Calculated properties

According to DFT-LDA, ZrO$_2$:(Al,Ta) in the polar Pca2₁ phase, on 3.12% and 3.12% of cation sites respectively (zero pressure, one Zr$_{30}$AlTaO$_{64}$ SQS) (remark: not checked against measurements) has a lattice parameter a of 5.209 Å, a b-axis lattice constant of 4.998 Å and a c-axis lattice constant of 5.018 Å.
At the a collision-limit estimate on CCSD(T)//PBE0-D3(BJ) level, the gas-phase reaction Nb(OMe)5 → Nb(OMe)4 + OMe (remark: not checked against measurements) shows a log10 of an upper bound on the high-pressure rate constant in s⁻¹ at 200 °C of -23.3, a log10 of an upper bound on the high-pressure rate constant in s⁻¹ at 300 °C of -15.9 and a log10 of an upper bound on the high-pressure rate constant in s⁻¹ at 400 °C of -10.8.
At the HSE level, C on Al's site next to a vacancy of Al in alpha-Al2O3 (R-3c) (charge +1, spin 3/2, about C1 symmetry, nucleus: O with 4 Al at 1.87 to 2.01 Å, 6.79 Å from the atom with the most spin) (remark: a state with opposed spins is lower; the ground state is unsure) shows an integrated p spin density inside the atomic PAW sphere of 0.115 electrons.
According to r²SCAN+rVV10 on rescaled PBEsol geometries, the step along [010] on the (100) surface of TiN (Fm-3m) (unreconstructed, one layer high, from the vicinal (501) surface with terraces 10.5 Å wide) (remark: this method missed its lab check) has a formation energy per step-edge period of 1063 meV and a ledge energy per unit length of 251.1 meV/Å.